formula	space group	theory	remark	bulk elastic modulus [GPa]
Be1 Hg1 Mg1 S3	Imm2	PET-OMAD-S (machine-learned potential)	-	68
Ag1 Mo1	Amm2	PBEsol	-	156
half-Heusler MgPtSn	-	PET-MAD-S 1.6 (machine-learned potential)	-	87
La2 Pt1	I4/mcm	PET-OMat-S (machine-learned potential)	-	55
B6 Ga1 In2	R-3m	PBEsol	-	129
Al1 Ga1 O12 Sc2 W2	P-3	PBEsol	-	191
Cl6 Cs1 Sn1 Tl1	P312	PBEsol	-	12
Al1 Ga1 La2 O6	R-3	PET-OMat-S (machine-learned potential)	doubtful: the cell is unstable against strain in DFT	171
Ag1 Na1 Si1 Te4 Zn1	I-4	PET-OMat-S (machine-learned potential)	-	31
Ba4 P1 Sb1	Cmcm	HSE06	-	26
HfNi3	Pm-3m	PET-OMat-S (machine-learned potential)	-	177
Br6 Cd1 K1 Sb1	P312	PET-OMAD-S (machine-learned potential)	-	13
Al1 Co2 W1	P4/mmm	PET-OMAD-S (machine-learned potential)	-	226
Mg1 Se3 Te1 Zn3	P3m1	PET-OMAD-S (machine-learned potential)	-	54
Cu1 Se2 W1	P6_3mc	PET-OMat-S (machine-learned potential)	-	97
Ge2 O6 Sn1	P-31m	rigid-ion Morse (force field)	-	238
Eu1 La1 Po2	P4/mmm	r²SCAN	-	42
Pt2 Rh1 Ta3	P4/mmm	PET-OMat-S (machine-learned potential)	-	228
Cd4 Mg1 S4 Se1	I-4	PET-OMAD-S+D3(BJ) (machine-learned potential)	-	62
Al2 Ta1 Ti4 W3	P4mm	MACE-MPA-0 (machine-learned potential)	-	153
CdLaAg2	R-3m	PET-OMAD-S (machine-learned potential)	-	59
Ba3 O9 Sc2 Zr1	P-3m1	HSE06	-	137
Co1 In1 Pt2	P4/mmm	PBEsol	-	206
La2PdIrGa4	Amm2	PBEsol	-	74
Cu1 Ga1 Hg2 S3 Te1	Cm	PET-OMat-S (machine-learned potential)	-	52
S2 Se1 Sr4 Te1	Cmmm	HISS+SOC	-	46
La1 Lu2 Zn1	P4mm	PET-OMat-S (machine-learned potential)	-	44
Sm2Ag2ZnHgGa4	C222	PET-OMat-S (machine-learned potential)	-	73
As4 Br1 I3 Se4	Cm	MACE-MPA-0+D3(BJ) (machine-learned potential)	-	25
Cu1 Pd1 Sc2	P4/mmm	PBEsol	-	110
As2 S1 Sc3	Immm	PET-MAD-S 1.6 (machine-learned potential)	-	85
Al3 Co1 Fe5 Si3	Imm2	PBEsol	-	234